[GGA-PBE] Hf6AlSiC4 [P-6m2]: mean atomic volume = 15.0 Å³ per atom